| Compound | Space group | lab value | Functional | Remark | Magnetization M [μB per atom] |
|---|---|---|---|---|---|
| orthorhombic IrSiAs | Pmn2$_{1}$ | - | r2SCAN+rVV10 | - | 0.00 |
| cubic Cu$_{3}$BaS$_{3}$ | Pm$\bar{3}$n | - | r2SCAN meta-GGA | - | 0.00 |
| tetragonal AlIrCoUSi | P4/nmm | - | r2SCAN meta-GGA | - | 0.00 |
| trigonal Al$_{3}$PtNi | P$\bar{3}$m1 | - | r2SCAN meta-GGA | - | 0.00 |
| hexagonal NeLiBr | P6$_{3}$mc | - | r2SCAN+D4 | - | 0.00 |
| rhombohedral TcRaI$_{6}$ | R$\bar{3}$m | - | r2SCAN+rVV10 | - | 0.00 |
| orthorhombic Ga$_{9}$Pt$_{2}$Np$_{3}$ | Immm | - | r2SCAN meta-GGA | - | 0.27 |
| monoclinic Mn$_{2}$GeAs$_{3}$ | Cc | - | r2SCAN meta-GGA | - | 1.50 |
| tetragonal PtMnTi | P4/nmm | - | r2SCAN meta-GGA | - | 0.00 |
| orthorhombic FeTa$_{3}$B$_{3}$ | Cmcm | - | r2SCAN meta-GGA | - | 0.00 |
| orthorhombic SnAuBa | Pnma | - | r2SCAN meta-GGA | - | 0.00 |
| trigonal Al$_{2}$Be$_{2}$CaP$_{4}$ | P$\bar{3}$m1 | - | r2SCAN meta-GGA | - | 0.00 |
| orthorhombic MnFe$_{2}$Sb | Cmcm | - | r2SCAN meta-GGA | - | 2.19 |
| orthorhombic ZnPtC$_{2}$N$_{2}$ | Cmc2$_{1}$ | - | r2SCAN meta-GGA | - | 0.00 |
| CuBr-IV | - | - | rev-vdW-DF2 | - | 0.00 |
| monoclinic Fe$_{2}$(OH)$_{2}$F$_{4}$·3H$_{2}$O | C2 | - | r2SCAN+U+rVV10 | - | 0.00 |
| CsCuF5 | P4/mmm | - | r2SCAN meta-GGA | - | 0.00 |
| trigonal ThInSe$_{3}$ | P$\bar{3}$m1 | - | r2SCAN+rVV10 | - | 0.00 |
| triclinic RuK$_{2}$CsO$_{4}$ | P$\bar{1}$ | - | r2SCAN meta-GGA | - | 0.00 |
| CuFe2O4 | I-4 | CuFe2O4 (phase not stated): saturation moment per atom 0.186 μB (0 K, annealed at 360 °C) | r2SCAN meta-GGA | - | 0.14 |
| RbSbO2F2 | P4/mbm | - | HSE06 hybrid DFT | - | 0.00 |
| CsNbI4Cl2 | C2 | - | HSEsol | - | 0.00 |
| cubic BiFrF$_{6}$ | Fm$\bar{3}$m | - | r2SCAN meta-GGA | - | 0.00 |
| Cu2GeN2 | I-42d | - | HSEsol | - | 0.00 |
| hexagonal Ru$_{3}$GdSi$_{2}$ | P6/mmm | - | DFT (PBE) | - | 1.07 |
| K3O(N3) | Cmmm | - | r2SCANh | - | 0.00 |
| BaAgCu2O4 | Cmmm | - | r2SCAN+rVV10 | the magnetic order is undecided | 0.00 |
| monoclinic La$_{2}$OC$_{2}$N$_{4}$ | C2/c | - | r2SCAN meta-GGA | - | 0.00 |
| monoclinic NdLiO$_{2}$ | P2$_{1}$/c | - | r2SCAN meta-GGA | 4f moments left out | 0.00 |
| MoCr2C2 | Pnma | - | DFT (PBE) | - | 0.00 |
| tetragonal Ba$_{2}$Cs$_{3}$As$_{2}$I | P4/nmm | - | DFT (PBE) | - | 0.00 |
| trigonal Be$_{2}$CO$_{3}$F$_{2}$ | P321 | - | r2SCAN+rVV10 | - | 0.00 |